Calculations on BaSrHf2O6 (#225) (-2.4% biaxial strain in the (001) plane) with r2SCAN meta-GGA yield a mean in-plane stress σ∥ (positive = tensile) of -11.18 GPa.
With PW91, we obtain for fluorite-type CoSi2 (Fm-3m) (-1.2% biaxial strain in the (001) plane) (remark: doubtful) a mean in-plane stress σ∥ (positive = tensile) of -2.196 GPa.
With DFT (PBE), we obtain for HfWO5 (#6) (+1.5% biaxial strain in the (100) plane) a mean in-plane stress σ∥ (positive = tensile) of 3.052 GPa.
With DFT-LDA, we obtain for sphalerite (zinc sulfide) (+1.6% biaxial strain in the (001) plane) (remark: doubtful) a mean in-plane stress σ∥ (positive = tensile) of 1.387 GPa.
Calculations on Sc2InGaO6 (#146) (-2.25% biaxial strain in the (0001) plane) with DFT (PBEsol) yield a mean in-plane stress σ∥ (positive = tensile) of -8.764 GPa.
With DFT (PBE), we obtain for TaWCo6 (#187) (-2% biaxial strain in the (10-10) plane) a mean in-plane stress σ∥ (positive = tensile) of -10.14 GPa.
With r2SCAN meta-GGA, we obtain for Ge3Si3N8 (#6) (-1.6% biaxial strain in the (001) plane) a mean in-plane stress σ∥ (positive = tensile) of -7.137 GPa.
Calculations on orthorhombic zinc germanium nitride (+2.4% biaxial strain in the (001) plane, other dimensions held) with DFT (PBE) yield a mean in-plane stress σ∥ (positive = tensile) of 8.622 GPa.